{"compound": "oxygen-containing Σ = 5 (001) twist boundary in face-centred cubic Ir", "system": "occupying Ir lattice sites, 1.35 solutes per nm²", "method": "PBEsol + Landauer transport", "remark": "the same calculation in r2SCAN missed its lab check on pure metals' clean boundaries; may not be converged", "segregation-induced change in GB specific resistance [fΩ m²]": 0.067, "resistance-area product [fΩ m²]": 0.667, "average reflection probability R [%]": 57.7, "specific Landauer conductance (per unit area) [×10¹⁵ S/m²]": 0.8640}
{"compound": "Cu solute at the Σ9 (114)[1-10] STGB in bcc W", "system": "occupying W lattice sites, 2.35 solutes per nm²", "method": "r2SCAN + Landauer transport", "remark": "this method missed its lab check on pure metals' clean boundaries; the functionals differ widely on the added resistance; may not be converged", "segregation-induced change in GB specific resistance [fΩ m²]": 0, "resistance-area product [fΩ m²]": 1.32, "average reflection probability R [%]": 53.5, "specific Landauer conductance (per unit area) [×10¹⁵ S/m²]": 0.4042}
{"compound": "C at the Σ3 (111)[1-10] symmetric tilt grain boundary (coherent twin) in fcc Rh", "system": "interstitial, 5.33 solute atoms per nm²", "method": "PBEsol + Landauer transport", "remark": "the same calculation in r2SCAN missed its lab check on pure metals' clean boundaries; the solute hardly binds there; the solute's site lies off the boundary plane; may not be converged", "segregation-induced change in GB specific resistance [fΩ m²]": 0.154, "resistance-area product [fΩ m²]": 0.232, "average reflection probability R [%]": 33.8, "specific Landauer conductance (per unit area) [×10¹⁵ S/m²]": 1.456}
{"compound": "Ru at the [1-10]-tilt Σ11 (332) symmetric grain boundary in fcc Cu", "system": "occupying Cu lattice sites, 0.83 solutes per nm²", "method": "LAK + Landauer transport", "remark": "the same calculation in r2SCAN missed its lab check on pure metals' clean boundaries; may not be converged", "segregation-induced change in GB specific resistance [fΩ m²]": 0.105, "resistance-area product [fΩ m²]": 0.292, "average reflection probability R [%]": 24.6, "specific Landauer conductance (per unit area) [×10¹⁵ S/m²]": 0.8445}
{"compound": "Co on the Ni site at the (011) twin boundary in MnP-type NiSi", "system": "3.01 solutes per nm² of boundary", "method": "r2SCAN + Landauer transport", "remark": "this method missed its lab check on pure metals' clean boundaries; the solute hardly binds there; the solute's site lies off the boundary plane; may not be converged", "segregation-induced change in GB specific resistance [fΩ m²]": 1.15, "resistance-area product [fΩ m²]": 2.99, "average reflection probability R [%]": 62.7, "specific Landauer conductance (per unit area) [×10¹⁵ S/m²]": 0.2099}
{"compound": "Zn substituting for Al at the Σ3 (111)[1-10] symmetric tilt grain boundary in CsCl-type NiAl", "system": "3.52 solute atoms per nm²", "method": "r2SCAN + Landauer transport", "remark": "this method missed its lab check on pure metals' clean boundaries; the solute hardly binds there; the solute's site lies off the boundary plane; may not be converged", "segregation-induced change in GB specific resistance [fΩ m²]": 0.083, "resistance-area product [fΩ m²]": 0.783, "average reflection probability R [%]": 45.8, "specific Landauer conductance (per unit area) [×10¹⁵ S/m²]": 0.5850}